Q: What does DFT-HSE06 give for a Si vacancy near the interface of pseudomorphic Si0.75Ge0.25 on Si(001) (2.1 Å into the Si0.75Ge0.25 from interface 1, at a site bonded to 4 Si) (remark: one site in one model; this method missed its lab check)?
A: The energy of the -1/-2 transition level relative to the valence-band edge of Si0.75Ge0.25 is 0.63 eV, the E_CBM(Si0.75Ge0.25) − ε(-1/-2) is 0.28 eV, the E(-1/-2) − EV, with EV of Si is 0.89 eV and the energy from the -1/-2 defect level up to the conduction band minimum of silicon is 0.23 eV.

Task: estimate the DFT-r2SCAN result for a Si vacancy near the interface of HfO2/SiO2 on Si0.75Ge0.25(001) strained to Si (7.3 Å into the Si0.75Ge0.25 from interface 1, the upper (001) face of Si0.75Ge0.25 against SiO2, at a site bonded to 2 Ge + 2 Si) (remark: one site in one model; one charge is only metastable; not converged with the cell's size; a charge may be bound only by the small cell; an unsure charge correction; the same calculation in HSE06 missed its lab check).
Answer: energy of the 0/-4 transition level relative to the valence-band edge of Si0.75Ge0.25 -0.20 eV and energy of the -2/-4 transition level relative to the valence-band edge of Si0.75Ge0.25 -0.76 eV

Q: What does DFT-HSE06 give for a Si dangling bond (backed by two Si and one Ge, a centre of the Pb family) near the interface of SiO2 on Si0.75Ge0.25(001) strained to the silicon lattice (z = 0.9 Å into Si0.75Ge0.25, with z = 0 at interface 1) (remark: one site in one model; this method failed its lab check on Si and SiC)?
A: The energy of the 0/-1 transition level relative to the valence-band edge of Si0.75Ge0.25 is 0.56 eV, the E_CBM(Si0.75Ge0.25) − ε(0/-1) is 0.35 eV, the Fermi level above the amorphous SiO2 VBM at which charge states 0 and -1 have equal formation energy is 4.31 eV and the depth of the (0/-1) defect level below the conduction band edge of amorphous SiO2 is 3.17 eV.